HSE predicts that a native Al interstitial (Al$_\text{i}$) in α-alumina (R-3c, rhombohedral) (charge 0, spin 1/2, about C3 symmetry, nucleus: O with 4 Al at 1.83 to 2.02 Å, 3.67 Å from the atom with the most spin, mean of 3 alike) (remark: the state is in doubt) has a ¹⁷O isotropic hyperfine coupling constant of -4.38 MHz, an A$_{dip}$(¹⁷O) (A∥ = A$_{iso}$ + 2A_dip) of -0.39 MHz, a quadrupolar coupling constant χ of oxygen-17 of 2.04 MHz, a nuclear quadrupole coupling asymmetry η of 0.29, a local spin population from Voronoi analysis of 0.002 electrons and an integrated p spin density inside the atomic PAW sphere of 0.001 electrons.

ωB97M-V//ωB97X-D3(BJ) predicts that gas-phase NH$_{3}$ activation by RhCl(CO)$_{2}$ through oxidative addition to yield RhH(NH$_{2}$)Cl(CO)$_{2}$ (remark: this method missed its lab check on activation energies) has an enthalpy of activation at 298 K (singlet pathway, from separated reactants) of 56.5 kJ mol⁻¹.

HSE06 on r2SCAN geometries gives an In atom (bonded to 5 O; 3.25 Å from the defect) at interstitial H (charge -1; as H on metal; nearest metals Zn at 1.6 Å, In at 2.0 Å, Zn at 2.3 Å, Zn at 2.8 Å and In at 3.3 Å) in amorphous oxide of In and Zn in the atomic ratio 1:2 (remark: such values missed their lab check, which had only other elements; a learned potential made the glass; usually not the lowest form at this charge) a QCC C_Q for In-115 of 182 MHz.

rev-vdW-DF2//r2SCAN+rVV10 predicts that the ligand transfer F* + Sn(acac)2 → acac* + SnF(acac), which hands acac to the added Al atom (originally bonded to 5 F) on α-AlF$_{3}$(01-12) with a single AlF$_{3}$ ad-unit (1.92 nm² cell) (remark: r2SCAN+rVV10 missed its lab check on barriers; a barrierless path may exist; a lower path may exist; the product has a lower form) has an E$_{a}$,overall (largest rise from any state to a later one, incl. desorption) of 1.48 eV.

GGA-PBEsol gives planar-constrained hexagonal h-Al$_{0.75}$Sc$_{0.25}$N with 8.33% of the cations replaced by Ga (clamped to the wurtzite phase's (0001) plane at 0% biaxial strain, one quasi-random Al32Sc12Ga4N48 cell) (remark: not checked against measurements) a ΔE vs. wurtzite film of 267.4 meV per formula unit.

B2GP-PLYP-D3(BJ)//ωB97X-D3(BJ) gives the gas-phase dissociative ionization e⁻ + Zr(NMe2)3 → Zr(NMe2)2⁺ + NMe2 + 2 e⁻ (remark: not checked against measurements) a thermodynamic energy threshold E$_{thr}$ at 0 K of 9.34 eV.

optB88-vdW//r2SCAN+rVV10 gives the reaction thiophene → C4H4S* (with its ring open) on bare TiN(100) (1.16 nm² cell) (remark: r2SCAN+rVV10 missed its lab check on barriers) a ΔE‡ (from the adsorbed state) of 0.80 eV and a transition-state energy referenced to the reactants at infinite separation of -0.26 eV.

rev-vdW-DF2 predicts that substitutional C on one Si site 1.4 Å below the Si-terminated NiSi$_{2}$(111) surface (C relaxes off the site) (remark: this method missed its lab check on pure metals; metastable, as a structure with a displaced host atom lies lower) has a substitution energy E$_{subst}$ with CH$_{4}$ gas minus 2 H$_{2}$ as the C source and solid Si as the Si sink of 4.70 eV.

LDA gives polar orthorhombic (Pca21) HfO2 with In on 6.25% of the cation sites and compensating vacancies on 1.56% of the O sites ((111) film at -2% biaxial strain, one quasi-random Hf30In2O63 cell, single domain, axis 1 the long one and 3 along the polarization as counted from fluorite) (remark: not checked against measurements) an e33 of -1.63 C/m², an e31 of -0.91 C/m², an e32 of -1.27 C/m², an e15 of 0.00 C/m² and an e24 of 0.73 C/m².

r2SCAN+rVV10 gives the reaction Ta-O + H2O → Ta-OH + H-O of one molecule with one Ta-O bond in amorphous Ta2O5 (at one 1.92 Å bond picked for a low product, with the attacked Ta bonded to 6 O, and the leaving O to 2 Ta at an angle of 143° to the bond, with the molecule beside it, before it reacts) (remark: a learned potential made the glass; other bonds change too) a Bader effective charge of the Ta being attacked of 2.98 e, a Bader effective charge of the departing O atom of -1.19 e, a Bader charge of the oxygen from the molecule of -1.31 e and a Bader charge of the transferred hydrogen of 0.67 e.

detailed balance with unit sticking on optB88-vdW//rev-vdW-DF2 gives surface-bound Si$_{3}$H$_{8}$ on PtSi (011) in the b < a < c axis setting, Si-terminated (remark: the same calculation in rev-vdW-DF2 missed its lab check on binding energies) a log10 of the desorption rate constant in s⁻¹ at 200 °C of 10.7, a log10 of the desorption rate constant in s⁻¹ at 300 °C of 11.6 and a log10 of the desorption rate constant in s⁻¹ at 400 °C of 12.2.

DD-r2SCAN predicts that a pair made of N substituting for O and Cl substituting for O (N$_\text{O}$–Cl$_\text{O}$) in monoclinic zirconia (P2$_{1}$/c, monoclinic) (in its lowest form at each charge) (remark: the supercell may bias an open shell's anisotropy; unreliable, as a carrier is only weakly bound; not checked against measurements) has a linear strain dependence of the formation energy under in-plane biaxial tension on (001), defect charge -1, Fermi level pinned at the valence band edge of -292 meV/% and a strain coefficient of the formation energy for uniaxial stress along [100], tension positive, charge state q = -1, E$_{F}$ = VBM of -63 meV/%.

binary-encounter-Bethe (BEB) theory on Hartree-Fock orbitals with an ωB97M-V threshold gives gaseous Al(NEt2)3 (name: tris(diethylamido)aluminium) (remark: not checked against measurements) an electron-impact TICS at 50 eV of 38.6 Å², an electron-impact TICS at 70 eV of 41.1 Å², an electron-impact TICS at 100 eV of 40.2 Å², an electron-impact TICS at 200 eV of 31.9 Å², an electron-impact TICS at 500 eV of 18.7 Å² and an electron-impact TICS at 1000 eV of 11.3 Å².

r2SCAN+rVV10 predicts that a single Mo adatom on Ta(110) with Mg in a quarter of its top layer (remark: the adatom is metastable, as it's lower once it enters or rearranges the surface; the added element's arrangement is assumed) has an energy change on exchange with a surface atom of -2.210 eV.

rev-vdW-DF2 predicts that Cp adsorbed on Rh(111) precovered with 9.9 O per nm² (1.01 nm² cell) (remark: the search may have missed a lower arrangement of the layer) has a d(C_ads–Rh_surf), shortest of 2.14 Å and a length of the longest C-C bond within the adsorbed species of 1.47 Å.

HSE predicts that Al$_\text{i}$ migration in cubic diamond (carbon) (path: the lowest for long-range travel, charge +3) has an E$_{m}$ of 2.06 eV.

LAK on r2SCAN geometries gives a Ga atom (neighbours O at 1.88, 1.90, 1.95 and 2.08 Å; H at 1.59 Å; nearest metal Ga at 2.94 Å; 1.59 Å from the defect) at an O vacancy holding one H (charge 0; as H on metal; the missing O was bonded to 3 Ga; nearest metals Ga at 1.7 Å, Ga at 1.9 Å, Ga at 2.1 Å, Ga at 2.8 Å and Ga at 3.1 Å) in Ga$_{2}$O$_{3}$ with an amorphous structure (remark: a learned potential made the glass; this form is never the stable one in HSE06) a s-orbital spin population in the atom's PAW sphere of 0.007 electrons, a p component of the local spin magnetization in the PAW sphere of 0.007 electrons and a n$_{d}$↑ − n$_{d}$↓ in the atom's PAW sphere of 0.002 electrons.

HSE06//r2SCAN+rVV10 gives HCl/SnO$_{2}$(110) (rutile, 2.3 molecules nm⁻² adsorbed on the clean surface) (1.29 nm² cell) (remark: sensitive to the slab's thickness) a vacuum-referenced VBM of the slab's upper half of -8.90 eV and a conduction band minimum of the slab's upper half relative to vacuum of -5.51 eV.

r2SCAN+rVV10 gives the reaction Ru(dmbd)(CO)3 → Ru(dmbd)(CO)2* + CO* (Ru(dmbd)(CO)3 = tricarbonyl(2,3-dimethylbutadiene)ruthenium) at a full inhibitor layer of bis(dimethylamino)dimethylsilane (bound by SiMe2(NMe2)2 → SiC6H17N2* + ½ H2; 1.9 per nm²) on bare Ru(0001) surface (1.57 nm² cell) (remark: not checked against measurements; the inhibitors move aside, over an unknown barrier; the top may be a constrained point on the way into the layer) a transition-state energy referenced to the reactants at infinite separation of 0.71 eV.

ωB97M-V//ωB97X-D3(BJ) predicts that the gas-phase dissociative electron attachment e⁻ + Nb(NtBu)(NEt2)3 → Nb(NEt2)3 + NtBu⁻ (remark: not checked against measurements) has a thermodynamic energy threshold E$_{thr}$ at 0 K of 5.32 eV.

LAK on r2SCAN geometries gives an O atom (neighbours Ga at 1.85 Å (which has 4 O), Zn at 1.89 Å (2 O), Zn at 1.90 Å (4 O); 3.25 Å from the defect) at an O vacancy holding one H (charge 0; as H on metal; the missing O was bonded to 1 Ga and 3 Zn; nearest metals Zn at 1.6 Å, Zn at 1.7 Å, Zn at 1.8 Å, Zn at 3.5 Å and Zn at 3.5 Å) in amorphous In-Ga-Zn-O (In:Ga:Zn = 1:3:6) (remark: a learned potential made the glass; this form is never the stable one in HSE06) a s-orbital spin population in the atom's PAW sphere of 0.006 electrons and a p component of the local spin magnetization in the PAW sphere of 0.049 electrons.

HSE06 (relaxed in HSE06) predicts that N on O's site in amorphous In-Ga-Zn oxide (In:Ga:Zn = 1:1:2) (at an O site originally bonded to Zn at 1.93 Å, Zn at 2.01 Å, In at 2.08 Å, Zn at 2.11 Å) (remark: a learned potential made the glass; not checked against measurements, and a related check on crystals missed; the RPA puts such levels lower in energy; one site in one model) has an E$_{CBM}$ - E(+1/-1) of 0.70 eV.

HSE predicts that a pair made of P substituting for Si and O substituting for N (P$_\text{Si}$–O$_\text{N}$) in beta-silicon nitride (in its lowest form at each charge) (remark: the pair may not be bound; not checked against measurements) has a thermodynamic transition level ε(+2/0) relative to the valence band maximum at a hydrostatic volumetric strain of -1.5% of 1.842 eV, a thermodynamic transition level ε(+2/0) relative to the valence band maximum at a hydrostatic volumetric strain of +1.5% of 1.770 eV, an ε(+2/0) − E$_{VBM}$ at -2% biaxial (001) strain of 1.950 eV, an ε(+2/0) − E$_{VBM}$ at +2% biaxial (001) strain of 1.635 eV, a CTL (+2/0) from the valence band edge at -1% strain, [100] uniaxial loading, most favourable orientation of 1.810 eV and a CTL (+2/0) from the valence band edge at +1% strain, [100] uniaxial loading, most favourable orientation of 1.770 eV.

r2SCAN+rVV10 gives hexafluorobutadiene adsorbed on a free monolayer of h-BN (coverage 0.74 per nm², intact) a q$_{ads}$ (Bader, net) of -0.03 e and a vacuum energy level shift on adsorption of -0.04 eV.

r2SCAN ΔSCF on r2SCAN+rVV10 geometries gives an In atom (in CH3In; bonded to C, and to Ta of the surface) of reacted InMe3 (split into CH3In (on Ta) and 2 × CH3 (on Ta)) on TaN(100) (cubic, clean, distorted) (coverage 0.65 per nm²) (remark: not checked against measurements; the thin slab distorts; the surface is metastable, as it has a lower form; the slab is probably too thin, so it may be 0.4 eV off; other products may be lower) a core-level In 3d5/2 binding-energy shift (relative to In bonded to 3 C in gaseous InMe3, after adding the adsorbate-free surface's work function) of -2.08 eV, an initial-state part of the In 3d5/2 shift (relative to In bonded to 3 C in gaseous InMe3, after adding the adsorbate-free surface's work function) of 0.77 eV and a final-state (screening) part of the In 3d5/2 shift (relative to In bonded to 3 C in gaseous InMe3, after adding the adsorbate-free surface's work function) of -2.85 eV.

HSE06 (relaxed in HSE06) gives Cl_i defect in amorphous Ga-Zn oxide, cation ratio Ga:Zn = 5:1 (at a site where it rests at charge -1 as a chloride ion, with Cl bonded to Ga at 2.34 Å, Ga at 2.42 Å, Fermi level at the conduction band minimum, against ½Cl2) (remark: a learned potential made the glass; not checked against measurements; one site in one model) an E$_{form}$, charge state -1 of -1.03 eV.

r²SCAN predicts that an O atom (bonded to 2 Ga and 1 Zn; 2.69 Å from the defect) at an O vacancy holding one H (charge -1; as H on metal; the missing O was bonded to 2 Ga and 2 Zn; nearest metals Ga at 1.5 Å, Ga at 1.6 Å, Zn at 1.9 Å, Zn at 2.4 Å and Zn at 2.9 Å) in amorphous Ga-Zn oxide (Ga:Zn = 1:1) (remark: not checked against measurements; a learned potential made the glass; metals trap two of the electrons, and in HSE06 such forms are almost never as stable as charge +1; without the cell's charged background, about 0.2 eV higher per unit of positive charge; with the core hole its sign may differ) has an O 1s binding energy shift in the initial-state approximation, relative to the O mean in the pristine film of -0.70 eV and an O 1s binding energy shift in the initial-state approximation, relative to the same atom without the defect of -0.30 eV.

LAK on r2SCAN geometries gives an O atom (bonded to 3 In; 3.79 Å from the defect) at an O vacancy holding one H (charge +1; as H on metal; the missing O was bonded to 2 In and 1 Ga; nearest metals Ga at 1.9 Å, In at 2.3 Å, In at 2.6 Å, Zn at 2.8 Å and In at 3.1 Å) in amorphous InGaZnO$_{4}$ generated with a cooling rate of 270 K/ps (remark: such values missed their lab check; a learned potential made the glass) a ¹⁷O C_Q of 4.24 MHz.

ωB97X-D3(BJ) gives gaseous Zr(NH2)2(NMe2)2⁺ (doublet, cation of: diamidobis(dimethylamido)zirconium) a shortest central atom–ligand distance d(Zr–N) of 1.989 Å, a largest Zr–N separation between centre and ligand of 2.253 Å, a smallest N–Zr–N bond angle of 96 deg and a max. bond angle N-Zr-N of 117 deg.

CCSD(T)//ωB97X-D3(BJ) predicts that the gas-phase dissociative ionization e⁻ + Si(OH)(OMe)2 → Si(OMe)2 + OH⁺ + 2 e⁻ (remark: not checked against measurements) has a thermodynamic energy threshold E$_{thr}$ at 0 K of 16.29 eV.

HSE gives wurtzite AlN with Ti on 8.33% of the cation sites and C on 8.33% of the anion sites (stress-free, one quasi-random Al44Ti4C4N44 cell) (remark: the same calculation in r2SCAN+rVV10 missed its lab check) a basal-plane high-frequency permittivity ε$_{∞}$,11, 3 ∥ c of 4.57 and a high-frequency dielectric constant parallel to the c axis of 4.88.

rev-vdW-DF2 predicts that W in place of one Ta atom 3.3 Å below the Si-terminated TaSi2(10-12) surface has a W height above the topmost atoms of the clean surface of -3.34 Å, a deviation of the tungsten atom from the regular lattice position of 0.04 Å, a distance from the tungsten atom to its nearest silicon neighbor of 2.57 Å, a Bader charge on W of 0.16 e and a maximum host-atom displacement of 0.08 Å.